- PtCu₃Al (Imm2): vdW-DF-cx heat of formation -0.34 eV per atom